compound	symmetry	system	method	computed minimum direct band gap [eV]
C17H10FN3O2	P-1	at 1.5 GPa	HSE06+D3(BJ)	3.126